First-principles data

gaseous TaCpCl4 by PBE0-D3(BJ) → shortest Ta-C bond in the coordination sphere of the central atom 2.403 Å, longest Ta–C distance from central atom to ligand 2.422 Å, distance from the central Ta to the ligand Cl atom 2.348 Å, intrinsic atomic orbital charge on the central Ta 1.33 e, central-atom Ta charge from Bader charge analysis 2.49 e